DFT results

ωB97M-V/SMD//B3LYP-D4 run on Ge–Ge oxidation in Ge(OH)F₂–GeH₃ (Ge cluster model) by HO₂⁻(aq), 3 further explicit waters, etchant at 1 mol/L, multistep oxidation (remark: this method missed its lab check; probably too high, as this functional overestimates saddles with a long O-O bond) finished: electronic energy of the second transition state relative to the separated reactants (Ge-O forms and O-O breaks) = -18.0 kJ/mol
ωB97M-V/SMD//B3LYP-D4 run on wet-etch step in which H₃PO₄ in water breaks the Ta-O bond of the Ta₂O₅ cluster model TaO(OH)₂-OTaO(OH)₂, 3 further explicit waters, etchant at 1 mol/L, a path on which the metal first binds the new group (remark: this method missed its lab check; includes the metal's uptake of water; the metal may hold too few waters; forms with a further bridge, which can be much lower, were left out) finished: electronic energy of the second saddle point (H transfer) relative to the separated-reactant asymptote = -160.1 kJ mol⁻¹
ωB97M-V/SMD//B3LYP-D4 run on aqueous In-N scission with HF₂⁻ as the etching species (In(OH)₂(H₂O)-NHIn(OH)₂(H₂O) cluster for InN), 3 further explicit waters, etchant at 1 mol/L, a path on which the metal first binds the new group (remark: this method missed its lab check; includes the metal's uptake of water; the metal may hold too few waters; forms with a further bridge, which can be much lower, were left out) finished: electronic energy of the second transition state (formation of the In–F bond) with respect to the isolated reactants = -130.7 kJ mol⁻¹